{"compound": "Ni₂ScSb", "space_group": "P6₃/mmc", "method": "GGA-PBEsol", "lowest optical phonon at the zone centre (negative if imaginary) [cm⁻¹]": 87.84}
{"compound": "Ca₂C₂At", "space_group": "C2/c", "method": "PET-MAD-S 1.6 (machine-learned potential)", "lowest optical phonon at the zone centre (negative if imaginary) [cm⁻¹]": 52.54}
{"compound": "TiLaSb₂", "space_group": "P4/nmm", "method": "PET-MAD-S 1.6 (machine-learned potential)", "lowest optical phonon at the zone centre (negative if imaginary) [cm⁻¹]": 61.39}
{"compound": "PdSc₆Si₂", "space_group": "P6̄2m", "method": "SevenNet-l3i5 (machine-learned potential)", "lowest optical phonon at the zone centre (negative if imaginary) [cm⁻¹]": 75.42}
{"compound": "W₆NbTa₅", "space_group": "Immm", "method": "GGA-PBEsol", "lowest optical phonon at the zone centre (negative if imaginary) [cm⁻¹]": 118.9}
{"compound": "Pd8AuSn6", "space_group": "R-3", "method": "PET-OMat-S (machine-learned potential)", "lowest optical phonon at the zone centre (negative if imaginary) [cm⁻¹]": 27.94}
{"compound": "Ni₂Co", "space_group": "P3̄m1", "method": "PET-OMat-S (machine-learned potential)", "lowest optical phonon at the zone centre (negative if imaginary) [cm⁻¹]": 120.7}
{"compound": "Pt4Pd3", "space_group": "Immm", "method": "MACE-MPA-0 (machine-learned potential)", "lowest optical phonon at the zone centre (negative if imaginary) [cm⁻¹]": 44.46}
{"compound": "ZrScP₂", "space_group": "R3̄m", "method": "PET-OMAD-S (machine-learned potential)", "lowest optical phonon at the zone centre (negative if imaginary) [cm⁻¹]": 181.0}
{"compound": "V₂Ti₂CN₃", "space_group": "R3̄m", "method": "GGA-PBEsol", "lowest optical phonon at the zone centre (negative if imaginary) [cm⁻¹]": 118.8}
{"compound": "SnAgYTe₃", "space_group": "P2₁/m", "method": "GGA-PBEsol", "lowest optical phonon at the zone centre (negative if imaginary) [cm⁻¹]": 16.60}
{"compound": "AlZn₅Y₆", "space_group": "Cmmm", "method": "GGA-PBEsol", "lowest optical phonon at the zone centre (negative if imaginary) [cm⁻¹]": 56.63}